Formula; Space group; Method; D_calc [g/cm3]
strontium iron oxide Sr3Fe2O5; Cmmm, #65; r²SCAN+U; 5.32
Ba8P5; C2/m; r²SCAN+rVV10; 3.66
BaAu2SiTe4; I-42m, #121; r²SCAN+rVV10; 7.19
Np4Ru7Ge6; Im-3m; DFT (r2SCAN); 12.1
lutetium nickel germanide LuNiGe3; Cmmm, #65; DFT (r2SCAN); 8.66
Ba2LaZn intermetallic; P4mm, #99; DFT (r2SCAN); 4.59
Sr4Ca5La; P4/mmm; DFT (r2SCAN); 2.39
strontium magnesium platinum antimonide Sr2MgPt3Sb4; P-4m2, #115; DFT (r2SCAN); 8.77
Ba6SrCa5 intermetallic; Cmmm, #65; DFT (r2SCAN); 2.75
Sr3Pt8Sn intermetallic; R3m, #160; DFT (r2SCAN); 13.7
chromium titanium fluoride CrTiF5; C2/m, #12; r²SCAN+U; 3.20
Au5In2Al; Cm; DFT (r2SCAN); 13.1